DFT results

crystal & space group & case & theory & remark & result \\
\hline
wurtzite GaN & P63mc & Be on Ga's site next to a vacancy of Ga, net spin 2 μB at charge +2 and 1 μB at charge +1 & r2SCAN & the same atoms are lower as another defect; from an extrapolated curve; such barriers missed their lab check, and real ones can be far lower & Marcus barrier for electron capture in charge state +2 1.25 eV; classical h⁺ capture barrier (CCD curve crossing, q$_{initial}$ = +1) 0.12 eV; E$_{b}$ (Marcus), hole capture, q = +1 0.12 eV \\
BN & F-43m & C on N's site, net spin 0 μB at charge +1 and 1 μB at charge 0 & r2SCAN & one charge would lose its carrier to a band; from an extrapolated curve; such barriers missed their lab check, and real ones can be far lower & E$_{b}$ (Marcus), hole capture, q = 0 0.13 eV \\
cubic diamond (carbon) & - & substitutional nitrogen atom, net spin moment: 0 μB for charge +1, 1 μB for charge 0 & DD-r2SCAN & other motions may carry the capture; the carrier changes its orbital on the way; such barriers missed their lab check, and real ones can be far lower & Marcus barrier for electron capture in charge state +1 0.11 eV; E$_{b}$ (Marcus), hole capture, q = 0 0.75 eV \\
4H-silicon carbide & - & substitutional nitrogen impurity at the carbon site complexed with nitrogen at an interstitial site, C_k site, net magnetic moment 0 μB when the charge is +2 and 1 μB when it is +1 & HSE06 & the pair isn't bound at some charges; such barriers missed their lab check, and real ones can be far lower & Marcus barrier for electron capture in charge state +2 2.45 eV; classical h⁺ capture barrier (CCD curve crossing, q$_{initial}$ = +1) 0.00 eV; E$_{b}$ (Marcus), hole capture, q = +1 0.00 eV \\
cubic gallium arsenide & - & substitutional sodium impurity at the gallium site, net spin moment: 0 μB for charge 0, 1 μB for charge -1 & DD-r2SCAN & the spin is unsure; may be a broken-symmetry spin state; other motions may carry the capture; from an extrapolated curve; such barriers missed their lab check, and real ones can be far lower & Marcus barrier for electron capture in charge state 0 1.60 eV \\
α-quartz silica & - & substitutional carbon impurity at the oxygen site complexed with copper at an interstitial site, net spin moment: 2 μB for charge +1, 1 μB for charge 0 & HISS & the spin is unsure; one vibration describes it poorly; such barriers missed their lab check, and real ones can be far lower & E$_{b}$ (Marcus), hole capture, q = 0 1.27 eV \\
diamond cubic Si & Fd-3m & Bi on Si's site next to Pt on Si's site, net spin 0 μB at charge +1 and 1 μB at charge 0 & HISS & the spin is unsure; such barriers missed their lab check, and real ones can be far lower & Marcus barrier for electron capture in charge state +1 0.28 eV; E$_{b}$ (Marcus), hole capture, q = 0 0.19 eV \\
β-silicon nitride & - & substitutional germanium impurity at the silicon site complexed with a substitutional germanium impurity at the silicon site, spin-polarized, total moment 1 μB at charge state -1 and 0 μB at charge state -2, not the lowest-energy structure but a metastable one at charge state -1 & DD-r2SCAN & it has rearranged away from the named sites; one charge is never the lowest (negative U); such barriers missed their lab check, and real ones can be far lower & Marcus barrier for electron capture in charge state -1 0.49 eV; E$_{b}$ (Marcus), hole capture, q = -2 1.06 eV \\
ordered Hf$_{0.5}$Zr$_{0.5}$O$_{2}$ & Pc & substitutional chromium impurity at the hafnium site, net spin moment: 2 μB for charge 0, 3 μB for charge -1 & r2SCAN & the host also self-traps holes; such barriers missed their lab check, and real ones can be far lower & E$_{b}$ (Marcus), hole capture, q = -1 0.01 eV \\
monoclinic ZrO2 & P21/c & interstitial C, net spin 0 μB at charge 0 and 1 μB at charge -1, in a metastable form at charge 0 & DD-r2SCAN & one charge is never the lowest (negative U); a lower electronic state was found; the host also self-traps holes; such barriers missed their lab check, and real ones can be far lower & E$_{b}$ (Marcus), hole capture, q = -1 1.07 eV \\
β-gallium oxide & C2/m & substitutional potassium impurity at the gallium site, Ga site, CN = 6 (O), d$_{avg}$ = 2.00 Å, M = 0 μB (q = 0), 1 μB (q = -1) & HSE06 & a lower electronic state was found; one charge is never the lowest (negative U); from an extrapolated curve; such barriers missed their lab check, and real ones can be far lower & Marcus barrier for electron capture in charge state 0 0.06 eV \\
cubic indium oxide & - & substitutional selenium impurity at the oxygen site, net spin moment: 0 μB for charge +4, 1 μB for charge +3 & DD-r2SCAN & it has rearranged away from the named sites; one charge is never the lowest (negative U); the host also self-traps holes; from an extrapolated curve; such barriers missed their lab check, and real ones can be far lower & E$_{b}$ (Marcus), hole capture, q = +3 0.02 eV \\
cubic yttrium oxide & Ia$\bar{3}$ & substitutional vanadium impurity at the yttrium site, Y site, CN = 6 (O), d$_{avg}$ = 2.28 Å, M = 2 μB (q = 0), 3 μB (q = -1) & r2SCAN & the host also self-traps holes; such barriers missed their lab check, and real ones can be far lower & E$_{b}$ (Marcus), hole capture, q = -1 1.15 eV \\
monoclinic hafnium oxide & - & substitutional barium impurity at the hafnium site complexed with a substitutional fluorine impurity at the oxygen site, O site, CN = 3 (Hf), d$_{avg}$ = 2.08 Å, M = 1 μB (q = 0), 0 μB (q = -1) & r2SCAN & one charge is never the lowest (negative U); from an extrapolated curve; such barriers missed their lab check, and real ones can be far lower & Marcus barrier for electron capture in charge state 0 1.55 eV \\
rutile (titanium dioxide) & - & substitutional osmium impurity at the titanium site, net spin moment: 2 μB for charge +2, 3 μB for charge +1 & r2SCAN & depends on the cell's size; the host also self-traps holes; such barriers missed their lab check, and real ones can be far lower & E$_{b}$ (Marcus), hole capture, q = +1 0.01 eV \\